According to r²SCAN, the 119Sn Mössbauer spectrum of Y$_{3}$Ni$_{2}$Sn$_{7}$ in Cmmm has an average isomer shift relative to CaSnO$_{3}$ or SnO$_{2}$ of 2.03 mm/s.